Mo(CH$_2$CHCH$_2$)$_4$* + O* → Mo(CH$_2$CHCH$_2$)$_3$(CH$_2$CHCH)* + OH* on Mo(110) | harmonic transition-state theory on rev-vdW-DF2 (remark: this method missed its lab check on barriers) | lg(k$_f$/s⁻¹) at 200 °C, site-normalised, unit coverages -0.8 | lg(k$_f$/s⁻¹) at 300 °C, site-normalised, unit coverages 1.5 | lg(k$_f$/s⁻¹) at 400 °C, site-normalised, unit coverages 3.0 | log10(k$_{rev}$/s⁻¹) at 300 °C, per site at unit coverages -26.8
CH$_3$CN* + O* → CH$_2$CN* + OH* on Co(0001) | harmonic transition-state theory on rev-vdW-DF2 (remark: this method missed its lab check on barriers) | lg(k$_f$/s⁻¹) at 200 °C, site-normalised, unit coverages -0.4 | lg(k$_f$/s⁻¹) at 300 °C, site-normalised, unit coverages 1.9 | lg(k$_f$/s⁻¹) at 400 °C, site-normalised, unit coverages 3.5 | log10(k$_{rev}$/s⁻¹) at 300 °C, per site at unit coverages 7.3
the reaction AlH2F* → AlH2* + F* on Al-terminated RuAl(100) | harmonic transition-state theory on RPBE//rev-vdW-DF2 | log10 k$_{fwd}$ (s⁻¹) at 200 °C 5.5 | log10 k$_{fwd}$ (s⁻¹) at 300 °C 6.8 | log10 k$_{fwd}$ (s⁻¹) at 400 °C 7.7 | log10(k$_{rev}$/s⁻¹) at 300 °C, per site at unit coverages 7.5 | log10 of the probability of reaction per surface impingement from the gas at 300 °C 0.0
elementary step cyclo[CCH(O)CH$_2$CH$_2$CCHCH$_2$CH]* + O* -> cyclo[CCH(O)CH$_2$CH$_2$CCHCHCH]* + OH* on the Rh(211) surface | harmonic transition-state theory on optB88-vdW//rev-vdW-DF2 (remark: the same calculation in rev-vdW-DF2 missed its lab check on barriers) | lg(k$_f$/s⁻¹) at 200 °C, site-normalised, unit coverages -1.3 | lg(k$_f$/s⁻¹) at 300 °C, site-normalised, unit coverages 1.2 | lg(k$_f$/s⁻¹) at 400 °C, site-normalised, unit coverages 3.0 | log10(k$_{rev}$/s⁻¹) at 300 °C, per site at unit coverages -5.5
H-transfer step from adsorbed HCOOH to the Ir(211) surface, HCOOH* → COOH* + H* | harmonic transition-state theory on optB88-vdW//rev-vdW-DF2 (remark: the same calculation in rev-vdW-DF2 missed its lab check on barriers; the saddle is mainly another motion than the bond's breaking) | log10 k$_{fwd}$ (s⁻¹) at 200 °C 11.1 | log10 k$_{fwd}$ (s⁻¹) at 300 °C 11.3 | log10 k$_{fwd}$ (s⁻¹) at 400 °C 11.5 | log10(k$_{rev}$/s⁻¹) at 300 °C, per site at unit coverages 2.7 | log10 of the probability of reaction per surface impingement from the gas at 300 °C 0.0
the reaction SiH2F* → SiH2* + F* on Ni/Si-terminated NiSi(111) | harmonic transition-state theory on r²SCAN+rVV10//rev-vdW-DF2 (remark: the same calculation in rev-vdW-DF2 missed its lab check on barriers) | log10 k$_{fwd}$ (s⁻¹) at 200 °C 6.9 | log10 k$_{fwd}$ (s⁻¹) at 300 °C 7.8 | log10 k$_{fwd}$ (s⁻¹) at 400 °C 8.5 | log10(k$_{rev}$/s⁻¹) at 300 °C, per site at unit coverages 2.8
the reaction Ru(tmm)(CO)3* + O* → Ru(tmm)(CO)2* + CO2* on Ru(0001) precovered with 5.0 O per nm², 1.59 nm² cell, tmm: trimethylenemethane | harmonic transition-state theory on RPBE//rev-vdW-DF2 (remark: may be too fast, as any rise to the separated fragments isn't counted) | lg(k$_f$/s⁻¹) at 200 °C, site-normalised, unit coverages -1.6 | lg(k$_f$/s⁻¹) at 300 °C, site-normalised, unit coverages 0.9 | lg(k$_f$/s⁻¹) at 400 °C, site-normalised, unit coverages 2.7
the reaction Mo(C6H6)2* → Mo(cyclo[CCHCHCHCHCH])(C6H6)* + H* on Si-terminated tetragonal MoSi2(112) | harmonic transition-state theory on r²SCAN+rVV10//rev-vdW-DF2 (remark: the same calculation in rev-vdW-DF2 missed its lab check on barriers; the barrier may be too low, as DFT didn't follow the whole path; no saddle, as the path falls straight to the products) | log10 k$_{fwd}$ (s⁻¹) at 200 °C 9.8 | log10 k$_{fwd}$ (s⁻¹) at 300 °C 10.3 | log10 k$_{fwd}$ (s⁻¹) at 400 °C 10.6 | log10(k$_{rev}$/s⁻¹) at 300 °C, per site at unit coverages -11.3 | log10 of the probability of reaction per surface impingement from the gas at 300 °C 0.0
the reaction CH3* + O* → CH2* + OH* on Cu(111) | harmonic transition-state theory on r²SCAN+rVV10//rev-vdW-DF2 (remark: the same calculation in rev-vdW-DF2 missed its lab check on barriers) | lg(k$_f$/s⁻¹) at 200 °C, site-normalised, unit coverages 1.3 | lg(k$_f$/s⁻¹) at 300 °C, site-normalised, unit coverages 3.3 | lg(k$_f$/s⁻¹) at 400 °C, site-normalised, unit coverages 4.7 | log10(k$_{rev}$/s⁻¹) at 300 °C, per site at unit coverages 4.5
the reaction Al(acac)* → Al* + acac* on Al/Sc-terminated Al3Sc(111), acac: acetylacetonate | harmonic transition-state theory on rev-vdW-DF2 (remark: this method missed its lab check on barriers; DFT didn't follow the whole path) | log10 k$_{fwd}$ (s⁻¹) at 200 °C 4.0 | log10 k$_{fwd}$ (s⁻¹) at 300 °C 5.3 | log10 k$_{fwd}$ (s⁻¹) at 400 °C 6.2 | log10(k$_{rev}$/s⁻¹) at 300 °C, per site at unit coverages 4.6
SiHF$_3$* → SiHF$_2$* + F* on the Si-terminated NiSi$_2$(111) surface | harmonic transition-state theory on RPBE//rev-vdW-DF2 | log10 k$_{fwd}$ (s⁻¹) at 200 °C -2.5 | log10 k$_{fwd}$ (s⁻¹) at 300 °C 0.0 | log10 k$_{fwd}$ (s⁻¹) at 400 °C 1.7 | log10(k$_{rev}$/s⁻¹) at 300 °C, per site at unit coverages -2.2 | log10 of the probability of reaction per surface impingement from the gas at 300 °C -16.2
surface reaction CH$_2$OH_ads → CH$_2$_ads + OH_ads at the Al/Rh-terminated (110) surface of RhAl | harmonic transition-state theory on RPBE//rev-vdW-DF2 | log10 k$_{fwd}$ (s⁻¹) at 200 °C 7.8 | log10 k$_{fwd}$ (s⁻¹) at 300 °C 8.7 | log10 k$_{fwd}$ (s⁻¹) at 400 °C 9.4 | log10(k$_{rev}$/s⁻¹) at 300 °C, per site at unit coverages 5.8
splitting of Mo(OH)Cl$_4$* into MoCl$_4$* and OH* on the Mo$_3$Si(110) surface with silicon as the outermost layer | harmonic transition-state theory on optB88-vdW//rev-vdW-DF2 (remark: the same calculation in rev-vdW-DF2 missed its lab check on barriers) | log10 k$_{fwd}$ (s⁻¹) at 200 °C 11.0 | log10 k$_{fwd}$ (s⁻¹) at 300 °C 11.3 | log10 k$_{fwd}$ (s⁻¹) at 400 °C 11.6 | log10(k$_{rev}$/s⁻¹) at 300 °C, per site at unit coverages 8.6
the reaction WO2I2* → WOI2* + O* on W(110) | harmonic transition-state theory on rev-vdW-DF2 (remark: this method missed its lab check on barriers) | log10 k$_{fwd}$ (s⁻¹) at 200 °C 6.4 | log10 k$_{fwd}$ (s⁻¹) at 300 °C 7.6 | log10 k$_{fwd}$ (s⁻¹) at 400 °C 8.4 | log10(k$_{rev}$/s⁻¹) at 300 °C, per site at unit coverages 4.0 | log10 of the probability of reaction per surface impingement from the gas at 300 °C 0.0
the reaction Mo(NH2)(Cp)* + H* → Mo(NH2)* + CpH* on Mo/N-terminated β-Mo2N(001) | harmonic transition-state theory on optB88-vdW//rev-vdW-DF2 (remark: the same calculation in rev-vdW-DF2 missed its lab check on barriers; only an estimate, as no saddle converged) | lg(k$_f$/s⁻¹) at 200 °C, site-normalised, unit coverages -10.9 | lg(k$_f$/s⁻¹) at 300 °C, site-normalised, unit coverages -6.8 | lg(k$_f$/s⁻¹) at 400 °C, site-normalised, unit coverages -3.9 | log10(k$_{rev}$/s⁻¹) at 300 °C, per site at unit coverages 1.0
formation of Ti* and Cl* from TiCl* on a γ-TiAl(110) slab terminated by its Al layer | harmonic transition-state theory on optB88-vdW//rev-vdW-DF2 (remark: the same calculation in rev-vdW-DF2 missed its lab check on barriers) | log10 k$_{fwd}$ (s⁻¹) at 200 °C 2.1 | log10 k$_{fwd}$ (s⁻¹) at 300 °C 3.9 | log10 k$_{fwd}$ (s⁻¹) at 400 °C 5.1 | log10(k$_{rev}$/s⁻¹) at 300 °C, per site at unit coverages 12.1
splitting of SiF$_2$N(CH$_3$)$_2$* into N(CH$_3$)$_2$* and SiF$_2$* on the CoSi$_2$(111) surface with silicon as the outermost layer | harmonic transition-state theory on r²SCAN+rVV10//rev-vdW-DF2 (remark: the same calculation in rev-vdW-DF2 missed its lab check on barriers) | log10 k$_{fwd}$ (s⁻¹) at 200 °C 3.3 | log10 k$_{fwd}$ (s⁻¹) at 300 °C 5.0 | log10 k$_{fwd}$ (s⁻¹) at 400 °C 6.3 | log10(k$_{rev}$/s⁻¹) at 300 °C, per site at unit coverages 9.2
breakdown of surface-bound AlH(CH$_3$)$_2$ to adsorbed AlH(CH$_3$) and CH$_3$ fragments on Al-terminated θ-CuAl$_2$(001) precovered with 21.9 × 10¹⁴ Cu atoms/cm², 1.46 nm² surface supercell | harmonic transition-state theory on optB88-vdW//rev-vdW-DF2 (remark: the same calculation in rev-vdW-DF2 missed its lab check on clean surfaces' barriers; the surface itself rearranges; the layer rearranges into a lower form than its reference; it may split as it lands; the layer has a lower arrangement that the search missed; counts from the reactant's rearranged layer; the top may be too high, as its layer is in a higher form than the reactant's; the layer is metastable) | log10 k$_{fwd}$ (s⁻¹) at 200 °C 5.3 | log10 k$_{fwd}$ (s⁻¹) at 300 °C 6.9 | log10 k$_{fwd}$ (s⁻¹) at 400 °C 8.0
HfSi(210) surface reaction SiBrI* → SiBr* + I* (Si-terminated slab, cell edges b < c < a) | harmonic transition-state theory on RPBE//rev-vdW-DF2 | log10 k$_{fwd}$ (s⁻¹) at 200 °C 11.1 | log10 k$_{fwd}$ (s⁻¹) at 300 °C 11.4 | log10 k$_{fwd}$ (s⁻¹) at 400 °C 11.6 | log10(k$_{rev}$/s⁻¹) at 300 °C, per site at unit coverages 9.6
cyclo[CCHCHCHCH]* -> CHCHCHCHC* on N/Ti-terminated TiN(100) | harmonic transition-state theory on r²SCAN+rVV10//rev-vdW-DF2 (remark: the same calculation in rev-vdW-DF2 missed its lab check on barriers) | log10 k$_{fwd}$ (s⁻¹) at 200 °C -7.3 | log10 k$_{fwd}$ (s⁻¹) at 300 °C -3.8 | log10 k$_{fwd}$ (s⁻¹) at 400 °C -1.4 | log10(k$_{rev}$/s⁻¹) at 300 °C 10.4
reaction Ni(Cp)* → Ni(cyclo[CCHCHCHCH])* + H* on Ni-terminated δ-Ni2Si(100) (axes b < a < c) | harmonic transition-state theory on r²SCAN+rVV10//rev-vdW-DF2 (remark: the same calculation in rev-vdW-DF2 missed its lab check on barriers) | log10 k$_{fwd}$ (s⁻¹) at 200 °C 6.5 | log10 k$_{fwd}$ (s⁻¹) at 300 °C 7.6 | log10 k$_{fwd}$ (s⁻¹) at 400 °C 8.4 | log10(k$_{rev}$/s⁻¹) at 300 °C, per site at unit coverages 11.2
the reaction Al(Me-amd)(C2H5)2* → Al(C2H5)2* + Me-amd* on Al/Ir-terminated IrAl(110), Me-amd: N,N'-dimethylacetamidinate | harmonic transition-state theory on RPBE//rev-vdW-DF2 | log10 k$_{fwd}$ (s⁻¹) at 200 °C 12.4 | log10 k$_{fwd}$ (s⁻¹) at 300 °C 12.6 | log10 k$_{fwd}$ (s⁻¹) at 400 °C 12.8 | log10(k$_{rev}$/s⁻¹) at 300 °C, per site at unit coverages 9.3 | log10 of the probability of reaction per surface impingement from the gas at 300 °C -10.0
reaction CH4* → CH3* + H* on Si-terminated ZrSi2(021) (axes c < a < b) | harmonic transition-state theory on rev-vdW-DF2 (remark: this method missed its lab check on barriers) | log10 k$_{fwd}$ (s⁻¹) at 200 °C -1.8 | log10 k$_{fwd}$ (s⁻¹) at 300 °C 0.2 | log10 k$_{fwd}$ (s⁻¹) at 400 °C 1.6 | log10(k$_{rev}$/s⁻¹) at 300 °C, per site at unit coverages -4.3 | log10 of the probability of reaction per surface impingement from the gas at 300 °C -11.1